Calculated properties

trigonal ZnGa8Al6 (#147) by DFT-r2SCAN → magnitude of e²qQ/h at the Al site 3.54 MHz, highest ν_NQR(Al) 1.06 MHz
tetragonal HfMnNi6 (#123) by DFT-r2SCAN → magnitude of e²qQ/h at the Mn site 1.62 MHz, highest ν_NQR(Mn) 0.485 MHz
Ba4BiS2 (Cmcm) by r²SCAN+rVV10 → logarithmic volume derivative of the magnetic moment 0.06, bulk modulus B 32.4 GPa
(NH4)2TcCl6 (Fm-3m) by DFT-HSE06 → calculated energy gap 3.0 eV
orthorhombic IrCu5Zn6 (#65) by DFT-r2SCAN → unscreened plasma frequency 5.58 eV, Fermi-surface rms average of vF 7.03 ×10⁵ m/s, ρλ 11.9 ×10⁻¹⁶ Ω m², lowest Drude plasma frequency 5.06 eV, largest principal value of ωp 6.12 eV, resistivity × MFP along the best axis 10.0 ×10⁻¹⁶ Ω m²
orthorhombic Sc3Sb2 (#62) by DFT-r2SCAN → Sc 3d orbital occupancy per atom 1.9, normalized first moment of the occupied Sc 3d projected density of states about EF -1.75 eV, Sb 5s orbital occupancy per atom 1.6, normalized first moment of the occupied Sb 5s projected density of states about EF -9.87 eV, Sb 5p orbital occupancy per atom 4.0, normalized first moment of the occupied Sb 5p projected density of states about EF -3.07 eV
orthorhombic TaNiSe5 (#63) by r²SCAN+rVV10 → mean Bader effective charge QB of Ni 0.47 e, mean Bader effective charge QB of Ta 1.83 e, mean Bader effective charge QB of Se -0.46 e
tetragonal YNiZnGe2 (#119) by DFT-r2SCAN (remark: metallic, and in good metals electrons carry most of the heat) → electron thermal conductivity ke at room temperature (WF law) 42 W/m-K, K/G 1.93, speed of longitudinal sound waves 5.14 km s⁻¹, transverse sound velocity 2.85 km s⁻¹, average speed of sound 3.17 km s⁻¹, Debye temperature TD 369 K, lower limit of lattice thermal conductivity 0.92 W/m-K
hexagonal SrMgAg2 (#194) by DFT-r2SCAN → cell volume per atom 26 A^3/atom
rhombohedral Y6UO12 (#148) by GW (G₀W₀@r²SCAN) → Z_VBM 0.77, quasiparticle weight at the conduction band minimum 0.71
tetragonal La5CSe4 (#79) by r²SCAN+rVV10 → modulus of elasticity in shear 40.4 GPa, Young's modulus E 103 GPa, negative ratio of transverse to axial strain 0.27, theoretical density 6.33 g/cm^3, bulk modulus B 75.2 GPa, universal anisotropy factor AU 1.3
tetragonal Sc3Zn2In (#123) by DFT-r2SCAN → modulus of elasticity in shear 46.8 GPa, Young's modulus E 117 GPa, negative ratio of transverse to axial strain 0.25, theoretical density 5.34 g/cm^3, bulk modulus B 79.2 GPa, universal anisotropy factor AU 1.3
rhombohedral RbAc2PaS6 (#146) by DFT-r2SCAN → band gap Eg neglecting spin-orbit coupling (r2SCAN) 2.24 eV
monoclinic ScMoO4Cl (#12) by DFT-r2SCAN → ΔHf -2.6 eV per atom
tetragonal Ba8Bi5S (#82) by r²SCAN+rVV10 → cell volume per atom 41 A^3/atom
orthorhombic ordered Rb0.2K0.8At (#71) by r²SCAN+rVV10 → energy above the hull (EAH) 1 meV per atom, theoretical density 4.52 g/cm^3, formation energy with SOC -1.379 eV per atom
tetragonal Nb2CoRu5B2 (#127) by DFT-r2SCAN → volume magnetization μ0M 0.33 T, spin polarisation P(EF) 10 %
monoclinic Ba2GaSn (#11) by DFT-r2SCAN → Sn 5s orbital occupancy per atom 1.5, tin 5s band centre (filled states only, valence band top at zero) -6.74 eV, Sn 5p orbital occupancy per atom 3.6, tin 5p band centre (filled states only, valence band top at zero) -1.42 eV
tetragonal ordered ScGa0.2Al0.8 (#123) by DFT-r2SCAN → Ga-site Vzz -0.35 ×10²¹ V/m², EFG asymmetry (Ga) 0.00, magnitude of e²qQ/h at the Ga site 1.45 MHz, highest ν_NQR(Ga) 0.725 MHz
SrMg2Cu2 (I4/mmm) by DFT-r2SCAN → ratio of absorption cross-section to particle volume for a small sphere suspended in water at wavelengths of 400 to 700 nm 29 μm²/μm³, ratio of absorption cross-section to particle volume for a small sphere suspended in water at wavelengths of 700 to 1350 nm 3.1 μm²/μm³
O1-CoO2 by r²SCAN+U+rVV10 → K0 78 GPa
orthorhombic LaPr2N3 (#71) by DFT-r2SCAN → b-axis hole effective mass 0.29 m_e, hole mass along the a-axis 0.37 m_e, hole effective mass along c 0.39 m_e
monoclinic Ca2ScF7 (#14) by DFT-HSE06 → calculated energy gap 9.1 eV
tetragonal Ca4Hg3Sb (#139) by DFT-r2SCAN → Fermi-level density of states 0.34 per eV per atom